Simulation summary

According to SevenNet-l3i5 (machine-learned potential), orthorhombic SnTi2Ba3O9 (Cmm2) (under uniaxial strain of +2.4% in the [010] direction) has an E(ε) − E(0) of 5.650 meV atom⁻¹ and a uniaxial stress (+ tensile, − compressive) of 5.428 GPa.
According to LDA, Au4NBr (P-43m) has a volume per atom of 21.9 Å³ per atom.
At the PBE level, a sheet of CuAlI4 (-0.5% biaxial strain in its plane) shows a conduction band minimum below the vacuum level of 4.21 eV.
According to MACE-MPA-0+D3(BJ) (machine-learned potential), tetragonal InScO3 (I4/mcm) (remark: without LO-TO splitting) has a top zone-centre optical mode of 946 cm^-1.
At the PET-OMat-S (machine-learned potential) level, RuAl2 (Fddd) shows a volume per atom of 14.1 Å³ per atom.
At the MACE-MPA-0 (machine-learned potential) level, tetragonal PtZrSiP (P4/nmm) shows a volume per atom of 16.3 Å³ per atom.
At the PET-OMat-S (machine-learned potential) level, TiSi2O6 (C222) (-0.8% uniaxial strain along [010]) shows a volume per atom of 16.0 Å³ per atom.
According to PBE0@PBE, demicheleite-(I) (bismuth thioiodide) (under uniaxial strain of +1.5% in the [010] direction) has a computed E_gap of 3.03 eV. Experiment gives unstrained BiSI (Pnma) an optical gap of 1.64 eV (optical absorption).